DFT results

Calculations on Ag2CaGeCl6 [R3] with r²SCAN yield a crystallographic density D_x of 3.565 g/cm³, a mean nearest-neighbour (NN) spacing of 2.656 Å, an a-axis lattice constant of 6.879 Å, a unit cell dimension c of 18.45 Å and a mean bond length between the Ge site and its 6 nearest neighbours of 2.679 Å.